Calculated properties

1. monoclinic HfO2 [P21/c], N on O's site next to Si on Hf's site, charge +2, spin 1/2, on the O site with 3 Hf at a mean 2.08 Å, about C1 symmetry, nucleus: O with 3 Hf at 2.04 to 2.13 Å, 2.66 Å from the atom with the most spin: DFT-HSE06 ¹⁷O Fermi contact term -2.90 MHz, ¹⁷O dipolar hyperfine coupling T (A∥ = a_iso + 2T) -1.99 MHz, nuclear quadrupole coupling constant of ¹⁷O 1.05 MHz, asymmetry parameter η 0.83, net spin within the atom's Voronoi cell 0.010 electrons, l = 1 component of the spin population in the atom's PAW sphere 0.008 electrons
2. α-quartz silicon(IV) oxide [No. 154], S-on-O substitution, charge +1, spin 1/2, about C1 symmetry, nucleus: O with 2 Si at 1.62 Å, 3.11 Å from the atom with the most spin: r2SCAN on HSE06 geometries (remark: in a test radical the isotropic part was over 25% off the all-electron value) ¹⁷O Fermi contact term -11.3 MHz, ¹⁷O dipolar hyperfine coupling T (A∥ = a_iso + 2T) -4.47 MHz
3. alpha-Al2O3 [R-3c], F on O's site next to interstitial H, charge +1, spin 1/2, about C1 symmetry, nucleus: O with 4 Al at 1.87 to 1.97 Å and 1 H at 2.06 Å, 2.06 Å from the atom with the most spin: PBEsol on HSE06 geometries (remark: this charge is never the stable one) ¹⁷O Fermi contact term -33.5 MHz, ¹⁷O dipolar hyperfine coupling T (A∥ = a_iso + 2T) -8.86 MHz, nuclear quadrupole coupling constant of ¹⁷O 2.03 MHz, net spin within the atom's Voronoi cell 0.051 electrons